* ZrO2 in Pbcm: r2SCAN ρ_calc 6.13 g/cm^3, energy relative to the most stable decomposition products 64 meV atom⁻¹, energy of cohesion 7.47 eV per atom [experiment: ZrO2 (monoclinic, P21/c): density 5.89 g/cm³ (298 K), cohesive energy 7.63 eV per atom (atomization enthalpy at 298 K, thermochemical cycle)]